formula  space group  case  method  remark  result
tetragonal LaNiO2  P4/mmm  (001) biaxial strain, ε = -2.4%  LDA+U  -  density of states within about 0.2 eV of the Fermi level 0.124 states/eV per atom; spin polarisation near the Fermi level 34.76 %; largest spin moment on one atom 0.832 μB
orthorhombic Mo3Al  Cmcm  same cell size and shape as Ta3Al  DFT (r2SCAN)  doubtful: a control may not isolate what it is meant to, or may not be quite as described  density of states within about 0.2 eV of the Fermi level 0.556 states/eV per atom